crystal; case; functional; remark; segregation energy from an interstitial site in bulk Rh (negative if bound) [eV]
Rh (fcc) sigma-7 (321)[-111] symmetric tilt grain boundary with H solute; energetically preferred interstitial position, 0.81 nm² of boundary area per solute atom; r2SCAN; this method missed its lab check; -0.27
O at the coincidence interface of Rh(111) with TiN(001); substituting for Rh 0.7 Å from the interface plane, one solute atom per 1.00 nm², matched at 16:11 surface cells, rotated by 4.3°, TiN strained by 2.4% and -0.8%; r2SCAN; "not checked against measurements; an idealized interface, with no sites tried inside the TiN; the solute relaxes over 1 Å off that site"; -1.88